{"compound": "Si dangling bond (backed by two Ge and one O) with added O near the interface of HfO2/SiO2 on Si0.75Ge0.25(001) strained to Si", "system": "0.4 Å into Si0.75Ge0.25 from interface 4, bottom Si0.75Ge0.25 (001) face / SiO2", "method": "HSE06", "remark": "one site in one model; this method missed its lab check", "isotropic 73Ge hyperfine splitting constant of the atom bearing the most spin density, in the 0 charge state [MHz]": -0.1}